At the DFT (PBEsol) level, CuAu-ordered AlGaN2 (P-4m2) (superlattice, 1/1 stacking) shows a directionally averaged hole effective mass (harmonic mean) of 0.506 mₑ.
At the DFT (PBEsol) level, orthorhombic Al3As2InP2 (Pmm2) (superlattice, 2/2 stacking) shows a directionally averaged hole effective mass (harmonic mean) of 0.242 mₑ.
According to optB88-vdW, AlInGa2As4 (P-4m2) (1 + 1 superlattice) has a directionally averaged hole effective mass (harmonic mean) of 0.071 mₑ.
According to GLLB-SC, ZnCdHg2S4 (P3m1) (1 + 1 superlattice) has a directionally averaged hole effective mass (harmonic mean) of 0.291 mₑ.
At the DFT (PBEsol) level, Sr2Ca2As2O (I4/mmm) (1 + 1 superlattice) shows a directionally averaged hole effective mass (harmonic mean) of 0.388 mₑ.
At the r2SCAN meta-GGA level, monoclinic AlGaO8P2 (C2) (superlattice, 1/1 stacking) shows a directionally averaged hole effective mass (harmonic mean) of 3.073 mₑ.
According to DFT (PBEsol), cubic AlN (F-43m) (remark: doubtful) has a directionally averaged hole effective mass (harmonic mean) of 0.652 mₑ.
At the DFT (PBE) level, monoclinic GeN2OSi (Cm) (superlattice, 1/1 stacking) (remark: doubtful) shows a directionally averaged hole effective mass (harmonic mean) of 3.000 mₑ.
According to DFT (PBEsol), trigonal BN2Sc (P3m1) has a directionally averaged hole effective mass (harmonic mean) of 0.957 mₑ.
According to r2SCAN meta-GGA, rhombohedral Li2NbO6Ta (R3) (superlattice, 1/1 stacking) has a directionally averaged hole effective mass (harmonic mean) of 2.071 mₑ.
At the DFT (PBEsol) level, trigonal SeTeZn2 (P3m1) shows a directionally averaged hole effective mass (harmonic mean) of 0.209 mₑ, a Voigt–Reuss–Hill shear modulus of 25.45 GPa, a Young's modulus (Voigt–Reuss–Hill average) of 66.39 GPa, a single-crystal elastic constant C11 of 92.30 GPa, a single-crystal elastic constant C12 of 41.80 GPa and a single-crystal elastic constant C13 of 32.33 GPa.
At the DFT (PBE) level, LiAlS2 (P3m1) (remark: doubtful) shows a directionally averaged hole effective mass (harmonic mean) of 0.985 mₑ.
At the r2SCAN meta-GGA level, monoclinic CdHgSe2Te2Zn2 (Pc) (superlattice, 2/2 stacking) shows a directionally averaged hole effective mass (harmonic mean) of 0.172 mₑ.
At the DFT-LDA level, halite (ClNa) shows a directionally averaged hole effective mass (harmonic mean) of 1.185 mₑ.
At the r2SCAN meta-GGA level, trigonal CaMg2Sb2 (P-3m1) shows a directionally averaged hole effective mass (harmonic mean) of 0.244 mₑ.
According to DFT (PBE), CsRbO2 (Pmmm) (2 + 2 superlattice) has a directionally averaged hole effective mass (harmonic mean) of 2.483 mₑ.
According to DFT (PBEsol), orthorhombic Cd2Mg2SeTe3 (Pmm2) has a directionally averaged hole effective mass (harmonic mean) of 0.281 mₑ.
According to PBEsol+SOC, tetragonal Al2GaInP4 (P-4m2) (superlattice, 1/1 stacking) (remark: doubtful: the result may have an error that comes from the set-up or the analysis) has a directionally averaged hole effective mass (harmonic mean) of 0.299 mₑ.
At the SCAN level, CdHgZn2S2Se2 (P3m1) (1 + 1 superlattice) shows a directionally averaged hole effective mass (harmonic mean) of 0.280 mₑ.
According to BLYP, YAlO3 (R-3c) has a directionally averaged hole effective mass (harmonic mean) of 0.969 mₑ.
According to r2SCAN meta-GGA, tetragonal As2OSr4 (I4/mmm) has a directionally averaged hole effective mass (harmonic mean) of 0.428 mₑ.
According to SCAN, CaPbSn2F4I4 (P4mm) (1 + 1 superlattice) has a directionally averaged hole effective mass (harmonic mean) of 1.817 mₑ.
At the DFT (PBE) level, tetragonal AsBa2BiCd2F2 (P4mm) (superlattice, 1/1 stacking) shows a directionally averaged hole effective mass (harmonic mean) of 0.249 mₑ, a Voigt–Reuss–Hill shear modulus of 19.90 GPa, a Young's modulus (Voigt–Reuss–Hill average) of 50.99 GPa, a highest Γ-point phonon frequency of the simulation cell of 219.3 cm^-1, a νH of 0.281 and a polycrystalline longitudinal sound velocity of 3.147 km s⁻¹.
At the revPBE level, AlGaP2 (P-4m2) (2 + 2 superlattice) shows a directionally averaged hole effective mass (harmonic mean) of 0.271 mₑ.